formula & symmetry & functional & electron band mass [mₑ] \\
\hline
Bi$_{3}$ScTi$_{3}$O$_{12}$ & Pc & r2SCAN & 2.90 \\
C$_{10}$H$_{18}$O$_{4}$Pb & P-1 & r2SCAN+rVV10 & 3.10 \\